ThReB4 (Cmmm), +2% biaxial strain in the (001) plane, other dimensions held; r2SCAN meta-GGA; mean NN distance: 2.051 Å; minimum distance from Re to its nearest neighbors: 2.340 Å; maximum distance from Re to its first-shell neighbors: 2.773 Å
Sn7ZnO8 (Cm), [100] axis strained by +2%, remaining dimensions unchanged; rev-vdW-DF2; mean NN distance: 2.137 Å; minimum distance from Sn to its nearest neighbors: 2.140 Å; maximum distance from Sn to its first-shell neighbors: 2.407 Å